a C49 HfSi2(001) slab (film thickness 9.1 Å) was studied in DFT-PBEsol, where its E_vac − E_F equals 4.38 eV. Experiment gives HfSi2 (Cmcm) a work function of 4.51 eV (298 K).